Compound; Symmetry; Functional; Remark; Result; experiment
Ca2In; Pnma; DFT-r2SCAN; metallic, and in good metals electrons carry most of the heat; "electronic contribution to the thermal conductivity at room temperature (Wiedemann–Franz law) 6.6 W/(m K); B/G ratio 1.67; longitudinal sound velocity 3.99 km s⁻¹; vt 2.30 km s⁻¹; average acoustic velocity 2.56 km s⁻¹; Debye temperature (ΘD) 239 K; minimum lattice contribution to the thermal conductivity 0.47 W/(m K)"; -
LaCuGa6; P4/mmm; DFT-r2SCAN; metallic, and in good metals electrons carry most of the heat; "electronic contribution to the thermal conductivity at room temperature (Wiedemann–Franz law) 40 W/(m K); B/G ratio 1.82; longitudinal sound velocity 4.56 km s⁻¹; vt 2.57 km s⁻¹; average acoustic velocity 2.86 km s⁻¹; Debye temperature (ΘD) 322 K; minimum lattice contribution to the thermal conductivity 0.77 W/(m K)"; -
BaPdGe2Si; I4mm; DFT-r2SCAN; metallic, and in good metals electrons carry most of the heat; "electronic contribution to the thermal conductivity at room temperature (Wiedemann–Franz law) 34 W/(m K); B/G ratio 1.91; longitudinal sound velocity 4.55 km s⁻¹; vt 2.52 km s⁻¹; average acoustic velocity 2.81 km s⁻¹; Debye temperature (ΘD) 303 K; minimum lattice contribution to the thermal conductivity 0.70 W/(m K)"; -
LaNiCu4; P-6m2; DFT-r2SCAN; metallic, and in good metals electrons carry most of the heat; "electronic contribution to the thermal conductivity at room temperature (Wiedemann–Franz law) 34 W/(m K); B/G ratio 2.84; longitudinal sound velocity 4.57 km s⁻¹; vt 2.24 km s⁻¹; average acoustic velocity 2.51 km s⁻¹; Debye temperature (ΘD) 302 K; minimum lattice contribution to the thermal conductivity 0.82 W/(m K)"; LaNiCu4 (Haucke compound, P6/mmm): Debye temperature 295 K (polycrystal, calorimetric, low-temperature calorimetry)
TaW3Mo4; Pmmm; DFT-r2SCAN; metallic, and in good metals electrons carry most of the heat; "electronic contribution to the thermal conductivity at room temperature (Wiedemann–Franz law) 160 W/(m K); B/G ratio 2.11; longitudinal sound velocity 5.63 km s⁻¹; vt 3.03 km s⁻¹; average acoustic velocity 3.39 km s⁻¹; Debye temperature (ΘD) 400 K; minimum lattice contribution to the thermal conductivity 1.0 W/(m K)"; -
tetragonal Mn₂RuSn; I4̄m2, No. 119; DFT-r2SCAN; metallic, and in good metals electrons carry most of the heat; "carrier thermal conductivity LσT at room temperature calculated with PBEsol 19 W/(m K); B/G ratio 1.89; longitudinal sound velocity 5.09 km s⁻¹; vt 2.84 km s⁻¹; average acoustic velocity 3.16 km s⁻¹; Debye temperature (ΘD) 378 K; minimum lattice contribution to the thermal conductivity 0.97 W/(m K)"; -
tetragonal MgNiPtZn; I4̄m2, No. 119; DFT-r2SCAN; metallic, and in good metals electrons carry most of the heat; "electronic contribution to the thermal conductivity at room temperature (Wiedemann–Franz law) 150 W/(m K); B/G ratio 2.71; longitudinal sound velocity 4.59 km s⁻¹; vt 2.28 km s⁻¹; average acoustic velocity 2.56 km s⁻¹; Debye temperature (ΘD) 319 K; minimum lattice contribution to the thermal conductivity 0.89 W/(m K)"; -
hexagonal Ti₃N; P6₃22, No. 182; DFT-r2SCAN; metallic, and in good metals electrons carry most of the heat; "electronic contribution to the thermal conductivity at room temperature (Wiedemann–Franz law) 8.5 W/(m K); B/G ratio 2.20; longitudinal sound velocity 7.55 km s⁻¹; vt 4.02 km s⁻¹; average acoustic velocity 4.49 km s⁻¹; Debye temperature (ΘD) 557 K; minimum lattice contribution to the thermal conductivity 1.5 W/(m K)"; -
orthorhombic LuAlSi; Cmcm, No. 63; DFT-r2SCAN; metallic, and in good metals electrons carry most of the heat; "electronic contribution to the thermal conductivity at room temperature (Wiedemann–Franz law) 51 W/(m K); B/G ratio 1.37; longitudinal sound velocity 5.32 km s⁻¹; vt 3.24 km s⁻¹; average acoustic velocity 3.57 km s⁻¹; Debye temperature (ΘD) 404 K; minimum lattice contribution to the thermal conductivity 0.94 W/(m K)"; -
cubic MgZr₃C; Pm3̄m, No. 221; DFT-r2SCAN; metallic, and in good metals electrons carry most of the heat; "electronic contribution to the thermal conductivity at room temperature (Wiedemann–Franz law) 22 W/(m K); B/G ratio 1.40; longitudinal sound velocity 6.78 km s⁻¹; vt 4.10 km s⁻¹; average acoustic velocity 4.53 km s⁻¹; Debye temperature (ΘD) 502 K; minimum lattice contribution to the thermal conductivity 1.2 W/(m K)"; -
monoclinic Hf₂V₂C₃; C2/m, No. 12; DFT-r2SCAN; metallic, and in good metals electrons carry most of the heat; "electronic contribution to the thermal conductivity at room temperature (Wiedemann–Franz law) 30 W/(m K); B/G ratio 1.42; longitudinal sound velocity 6.55 km s⁻¹; vt 3.95 km s⁻¹; average acoustic velocity 4.36 km s⁻¹; Debye temperature (ΘD) 566 K; minimum lattice contribution to the thermal conductivity 1.5 W/(m K)"; -
Sc2ZnAl3; P63/mmc; DFT-r2SCAN; metallic, and in good metals electrons carry most of the heat; "electronic contribution to the thermal conductivity at room temperature (Wiedemann–Franz law) 23 W/(m K); B/G ratio 1.35; longitudinal sound velocity 7.03 km s⁻¹; vt 4.29 km s⁻¹; average acoustic velocity 4.74 km s⁻¹; Debye temperature (ΘD) 542 K; minimum lattice contribution to the thermal conductivity 1.3 W/(m K)"; -
tetragonal LaPdZnGe₂; I4̄m2, No. 119; DFT-r2SCAN; metallic, and in good metals electrons carry most of the heat; "electronic contribution to the thermal conductivity at room temperature (Wiedemann–Franz law) 26 W/(m K); vt 2.45 km s⁻¹; average acoustic velocity 2.73 km s⁻¹; Debye temperature (ΘD) 303 K; minimum lattice contribution to the thermal conductivity 0.73 W/(m K)"; -
AgCr2Te4; Fd-3m; r²SCAN+rVV10; metallic, and in good metals electrons carry most of the heat; "carrier thermal conductivity LσT at room temperature calculated with PBEsol 12 W/(m K); B/G ratio 4.79; longitudinal sound velocity 3.42 km s⁻¹; vt 1.38 km s⁻¹; average acoustic velocity 1.57 km s⁻¹; Debye temperature (ΘD) 156 K; minimum lattice contribution to the thermal conductivity 0.39 W/(m K)"; -
cubic Ba₂NiOsO₆; Fm3̄m, No. 225; r²SCAN+U; metallic, and in good metals electrons carry most of the heat; "carrier thermal conductivity LσT at room temperature calculated with PBEsol 10 W/(m K); B/G ratio 2.17; longitudinal sound velocity 5.46 km s⁻¹; vt 2.92 km s⁻¹; average acoustic velocity 3.26 km s⁻¹; Debye temperature (ΘD) 413 K; minimum lattice contribution to the thermal conductivity 1.1 W/(m K)"; -
hexagonal Ti₃SiN₂; P6₃/mmc, No. 194; DFT-r2SCAN; metallic, and in good metals electrons carry most of the heat; "electronic contribution to the thermal conductivity at room temperature (Wiedemann–Franz law) 14 W/(m K); B/G ratio 1.59; longitudinal sound velocity 9.08 km s⁻¹; vt 5.31 km s⁻¹; average acoustic velocity 5.88 km s⁻¹; Debye temperature (ΘD) 781 K; minimum lattice contribution to the thermal conductivity 2.2 W/(m K)"; -